Computed values

| crystal | space group | case | functional | remark | result |
|---|---|---|---|---|---|
| m-hafnium oxide | - | complex formed by La at the Hf position and Si at the Hf position, charge 0, spin 1/2, about C1 symmetry, nucleus: La with 7 O at 2.22 to 2.60 Å, part of the defect, 4.41 Å from the atom with the most spin | DD-PBE0 on HSE06 geometries | a lower, rearranged state exists | Voronoi atomic spin population ρ 0.006 electrons |
| initially bare Si-Co-Si-trilayer-terminated CoSi₂(111) after adsorption of 8.2 O per nm² | - | reaction H2O(g) → O(surface) + H2(g), A = 1.10 nm² per surface cell | rev-vdW-DF2//r²SCAN+rVV10 | not checked against measurements; a rebuilt layer, which a real surface needn't reach | integral reaction energy at this coverage, averaged from zero coverage -1.23 eV |
| silanol-terminated SiO₂ (α-cristobalite, (101) face) with 4.9 single ≡Si–OH sites per nm² | - | C atom (in C4H12N2Si; bonded to 3 H and N; one of 4 alike) of the adsorbed product of the step O-SiH(NMe2)2* + H → O-Si(NMe2)2* + H2 (earlier: SiH(NMe2)3 binds at O-H and loses NMe2 as HNMe2), adsorption density 0.61 nm⁻² | PBEsol ΔSCF on r²SCAN+rVV10 geometries | not checked against measurements; the product may have lower forms | C 1s binding energy shift with respect to C bound to 3 H and one N in gaseous tris(dimethylamino)silane -0.06 eV |
| wurtzite gallium nitride | - | interstitial Rh, charge 0, spin 1/2, about C1 symmetry, nucleus: Ga with 4 N at 1.91 to 1.95 Å, 4.16 Å from the atom with the most spin | HSE06 hybrid DFT | the isotropic part lacks core polarization | ⁶⁹Ga isotropic hyperfine coupling 65.9 MHz; ⁶⁹Ga anisotropic hyperfine parameter b (A∥ = a + 2b) 5.01 MHz |
| boron in place of carbon close to where SiO₂ meets the polar surfaces of the 4H polytype of SiC | - | depth 3.8 Å in the 4H-SiC, SiO₂ on Si-face (0001), interface 1 | r2SCAN meta-GGA | one site in one model; the same calculation in HSE06 missed its lab check | defect level (0/-1) above EV of 4H-SiC 0.39 eV |
| Hf/N-terminated HfN(100) with adsorbed CHOH | - | - | RPBE//rev-vdW-DF2 | the same calculation in rev-vdW-DF2 missed its lab check | formation energy E_f with respect to gaseous CH₄, H₂O and H₂ 2.52 eV |
| aqueous conversion of [Hf(C2H4NO2)(C2H5NO2)(OH)(H2O)3]²⁺ (pentagonal bipyramidal, singlet, ligand bound by 1 amine N and 2 carboxyl O, protonated at amine N) to [Hf(C2H4NO2)(C2H5NO2)(OH)(H2O)4]²⁺ (dodecahedral, singlet, ligand bound by 1 amine N and 2 carboxyl O, protonated at amine N) | - | balanced by liquid water; ligand, in any protonation state: glycinate | r²SCAN-D4/SMD//B3LYP-D4 with no outer waters | not checked against measurements | change in standard Gibbs free energy at 25 °C 12.5 kJ mol⁻¹ |
| rock salt AlN with Be on 25% of the cation sites and Ge on 25% of the cation sites | - | stress-free, one quasi-random Al24Be12Ge12N48 cell | r²SCAN+rVV10 | not checked against measurements | lattice constant a 4.048 Å |
| gaseous SnCp(OH) | - | name: (cyclopentadienyl)(hydroxo)tin | binary-encounter-Bethe (BEB) theory on G0W0 levels//ωB97X-D3(BJ) | not checked against measurements | electron-impact ionisation rate coefficient for Maxwellian electrons at kT = 2 eV 8.9e-16 m³/s; electron-impact ionisation rate coefficient for Maxwellian electrons at kT = 3 eV 5.8e-15 m³/s; electron-impact ionisation rate coefficient for Maxwellian electrons at kT = 5 eV 3.2e-14 m³/s; electron-impact ionisation rate coefficient for Maxwellian electrons at kT = 10 eV 1.4e-13 m³/s |
| hydroxylated (1̄11) surface of monoclinic ZrO₂ with 4.5 bridging OH per nm² | - | recoil ejection of Zr from the surface, kick along the outward normal to the Zr atom, which has 6 Zr-O bonds to the surface and lies 2.05 Å below the highest atom, 1.33 nm² cell at 0 K, one trajectory after a recoil of 23.0 eV, the departing fragment being the kicked atoms with any ligands that hung on them, less any that have broken away | r²SCAN molecular dynamics | may be off, as the trajectory didn't conserve energy well | retarding force on the leaving fragment at 90.88 fs 0.67 eV/Å; retarding force on the leaving fragment at 131.77 fs 2.64 eV/Å; retarding force on the leaving fragment at 166.27 fs 0.15 eV/Å; retarding force on the leaving fragment at 192.8 fs -2.62 eV/Å |
| SiHCl₃ adsorbed on silicon-terminated RhSi(011) with the MnP structure (lattice axes b < a < c) and a precoverage of 7.6 Cl per nm² | - | lateral cell area: 1.58 nm² | optB88-vdW//rev-vdW-DF2 | the same calculation in rev-vdW-DF2 missed its lab check on clean surfaces | adsorbate binding energy (negative = attractive) -0.46 eV |
| reaction Ru(acac)2(CO)2* → Ru(acac)2(CO)* + CO* on Al-terminated RuAl(100) precovered with 1.9 acac per nm² | - | 1.61 nm² cell, acac: acetylacetonate | rev-vdW-DF2 | - | Ru-C separation at the saddle point for the dissociating bond 2.57 Å; magnitude of the imaginary frequency at the transition state in the rigid-slab approximation 132 cm⁻¹ |
| amorphous In-Zn oxide (In:Zn = 1:2) | - | Zn atom (bonded to 4 O; 2.63 Å from the defect) at interstitial H (charge +1; as a hydroxyl; nearest metals Zn at 2.5 Å, Zn at 2.6 Å, Zn at 2.6 Å, Zn at 2.7 Å and Zn at 2.9 Å) | HSE06 on r²SCAN geometries | such values missed their lab check; a learned potential made the glass | QCC C_Q for Zn-67 22.9 MHz |
| a free-standing (111) film of 6 cation layers cut from polar orthorhombic (Pca21) ZrO2 | - | polar axis c, with 1 × (OH⁻ added on the positive face and H⁺ added on the negative face), doped with 2 Y for Zr and 1 O vacancy per 46 Å² cell, dopants in the outermost cation layer at the polarization's negative face | PBEsol on r²SCAN+rVV10 geometries | not checked against measurements; includes a lasting rearrangement of the host; sensitive to the arrangement of H | Δ[E_vac(+P face) − E_vac(−P face)] on doping 0.67 eV |
| bond-breaking step CH₂C* → CHC* + H* on nitrogen-precovered iridium (111), 3.9 N nm⁻² | - | lateral cell area: 1.03 nm² | rev-vdW-DF2 | not checked against measurements | ΔE of reaction with adsorbates at infinite separation 0.85 eV |
| 2H-tungsten disulfide | P6₃/mmc, no. 194 | complex formed by the W vacancy and interstitial H, 2H polytype, at the measured lattice, charge 0, Cs symmetry, atom: the defect's H, with 1 S as neighbours | r2SCAN meta-GGA | - | ωE (stiffest axis, all other atoms clamped) 2537 cm⁻¹; single-atom vibrational frequency along the axis of intermediate stiffness with all other atoms frozen 698 cm⁻¹; lowest principal Einstein frequency of the atom with the rest of the lattice held fixed 658 cm⁻¹ |
| wurtzite zinc oxide | P6₃mc, no. 186 | Se at the O position, N↑ − N↓ equivalent to 0 μB at q = +2 and 1 μB at q = +1 | DD-r²SCAN | - | generalised configuration coordinate offset ΔQ between the +2 and +1 charge states 9.16 amu^½ Å; max. atomic displacement, +2/+1 0.98 Å |
| reaction TiCp2* → Ti(Cp)* + (Cp)* on Si-terminated C49-TiSi2(021) (axes a < c < b) | - | - | harmonic transition-state theory on r²SCAN+rVV10//rev-vdW-DF2 | the same calculation in rev-vdW-DF2 missed its lab check on barriers; the surface itself rearranges | log10 k_fwd (s⁻¹) at 200 °C 6.0; log10 k_fwd (s⁻¹) at 300 °C 7.4; log10 k_fwd (s⁻¹) at 400 °C 8.4 |
| monolayer CuGaP₂S₆ in the CuInP₂S₆ structure | - | relaxed from a polar start, dipole pointing up | DFT (PBEsol) | the same calculation in r2SCAN+rVV10 missed its lab check; another form is lower than the polar one | Δz of the mobile cation above the central plane 1.329 Å |
| VSi2 | P6222 | B migration by the interstitial mechanism, in the fastest direction, along [001], under 1 bar each of B2H6 and H2, as if the solution stayed dilute and no compound formed | r²SCAN+rVV10 + harmonic transition-state theory on rescaled r²SCAN geometries and vibrations | not checked against measurements; reaching this path from the most stable site may cost more | base-10 logarithm of the permeability in atoms per meter per second at 100 °C -21.0; base-10 logarithm of the permeability in atoms per meter per second at 400 °C 0.7 |
| one Cl atom replacing one O atom in amorphous In-Ga-Zn oxide (In:Ga:Zn atomic ratio 5:1:3) | - | O site with Zn–O = 1.99 Å and In–O = 2.05, 2.09 Å before defect formation, EF = E_CBM, chemical potentials from ½Cl₂ and ½O₂ | HISS | a learned potential made the glass; not checked against measurements; one site in one model; includes a lasting rearrangement of the glass | charged-state formation energy (q = +1) 1.01 eV |
| bare Ta(110) | - | C atom (bonded to 3 H and N; one of 2 alike) of intact adsorbed SiMe3(NMe2), coverage 0.81 per nm² | r²SCAN+rVV10 | - | shortest C–H bond length 1.09 Å; max. C-H bond distance 1.10 Å; length of the C–N bond 1.49 Å; height above the topmost non-hydrogen atom of the adsorbate-free surface 3.2 Å |
| alpha-alumina | - | complex formed by C at the Al position and Mg at the Al position, charge -1, spin 1/2, about C1 symmetry, nucleus: O with 1 C at 1.41 Å and 3 Al at 1.95 to 2.13 Å, 1.41 Å from the atom with the most spin | r²SCAN on HSE06 geometries | in a test radical the isotropic part was over 25% off the all-electron value | isotropic ¹⁷O hyperfine constant A_iso -40.8 MHz; ¹⁷O anisotropic HFCC A_aniso (A∥ = A_iso + 2A_aniso) -10.8 MHz |
| 4H-silicon carbide | - | complex formed by As at the Si position and Ti at the Si position, energetically preferred configuration in each charge state | r2SCAN meta-GGA | not checked against measurements | lowest eigenvalue of the elastic dipole tensor in charge state 0 (positive for lattice expansion) 9.0 eV; median of the three elastic dipole tensor eigenvalues for the defect with charge 0 (positive when the crystal tends to expand) 13.8 eV; elastic dipole tensor, max. principal value (q = 0, > 0 for expansion) 15.9 eV |
| InGaZnO4 (R3m) with I on 1.56% of the O sites (7.7×10²⁰ cm⁻³) | - | crystal with Ga and Zn in separate layers, periodic array of neutral dopants, site beside 1 Ga and 3 Zn, at the undoped r2SCAN lattice, no spin-orbit coupling | LAK on r²SCAN geometries | the same calculation in HSE06 missed its lab check | EF − EV 2.992 eV; increase in the optical absorption threshold energy 1.023 eV; optical m* for n-type carriers 0.384 m0; Drude plasma frequency 1.66 eV |
| fifth intermediate in the aqueous cleavage of the Si-N bond of Si(NH2)F2-NHSiH3 (a cluster model of silicon nitride) by water (helped by NH3) | - | 3 further explicit waters, etchant at 1 mol/L, associative path; at this point: adduct | B3LYP-D4/C-PCM | - | Si–N distance to the leaving group 1.957 Å |
| non-crystalline Al₂O₃ layer over a non-crystalline InGaZn₄O₇ underlayer | - | O atom (bonded to 3 Al at 1.77 to 1.94 Å; 4.7 Å from the defect's centre; 3.6 Å into the amorphous Al2O3 from the interface) at an O vacancy with added 2 H (charge +4; 0.1 Å into the amorphous InGaZn4O7 from the interface) in a stack | r²SCAN ΔSCF on HSE06 geometries | atoms' shifts narrowly missed their lab check; one small model of the interface; includes a wider rearrangement of the stack; the passivant doesn't stay bonded at the defect | O 1s chemical shift from the average binding energy in the bulk-like region of the amorphous Al₂O₃ in the absence of the defect 0.84 eV |
| (001)-oriented polar orthorhombic HfO₂ (space group Pca2_1) between short-circuited (110)-oriented tungsten electrodes | - | 8 cation planes thick, bcc W strained to fit the film, abrupt single-domain model, polarization counted from cubic fluorite, with 1/2 O removed for each outermost cation at its top interface, polarized toward the top interface, at the interface that the polarization points away from | r²SCAN+rVV10 | not checked against measurements | height of the first electrode layer above the film's outermost cations 2.78 Å; interface-plane rumpling on the electrode side 0.23 Å; QTAIM charge per unit area on the closer half of the electrode 3.06 e/nm²; average Bader charge of the film's outermost O atoms -1.26 e; furthest extent of the film's oxygen beyond its last cation layer towards the electrode 1.46 Å |
| Si(100)-(2×1), with one H on each dimer atom | - | reaction Si-H* + Si3H8 → Si-SiH2(SiH3)* + SiH4 (ligand exchange on a hydrogen-ended surface), 1.18 nm² cell | HSE06-D3(BJ)//r²SCAN+rVV10 with a ωB97M-V cluster correction | not checked against measurements | transition-state energy above the adsorbed reactants 2.55 eV; ETS relative to the separated reactants 1.92 eV; backward activation energy from the adsorbed product complex 2.67 eV; overall barrier Eb (biggest climb from any state to a downstream state, up to and including desorption) 2.55 eV |
| outward diffusion of F at the Ni-terminated δ-Ni2Si(100) surface | - | axes b < a < c, 1.9 F atoms/nm², from its most stable site up to 2.15 Å deep to that on the surface | RPBE + harmonic transition-state theory on rescaled rev-vdW-DF2 geometries and vibrations | not checked against measurements; rough, as the saddle is mainly a motion of other atoms; the saddle leads to a state with a displaced host atom | decimal logarithm of the rate constant k in reciprocal seconds at 200 °C 9.9; decimal logarithm of the rate constant k in reciprocal seconds at 300 °C 10.4; decimal logarithm of the rate constant k in reciprocal seconds at 400 °C 10.8 |
| Ar at the Σ13 (510)[001] STGB in bcc Mo | - | Γ = 1/0.76 atoms/nm² | RPBE | only its sign in r2SCAN was checked against measurements | solute-induced change in the work of separation per solute atom in the Rice-Wang model, solute staying where cleavage leaves it (negative = embrittling) -6.05 eV |
| niobium nitride | P6̄m2, no. 187 | Ag at the Nb position, rich limits from the elemental reference phases or the onset of spontaneous vacancy formation, neglecting secondary compound phases | RPBE on r²SCAN geometries | not checked against measurements | defect formation energy of dissolved Ag, Nb-rich chemical potentials, bulk Ag reference 4.77 eV; defect formation energy of dissolved Ag, N-rich chemical potentials, bulk Ag reference 2.86 eV |